orthorhombic Ir3CoBa2As4 (space group C222, no. 21) | PBEsol+SOC (remark: doubtful: it includes the strain energy of another functional's geometry) | energy of mixing from BaIr2As2 and BaCo2As2 in the I4/mmm structure 7.414 meV/atom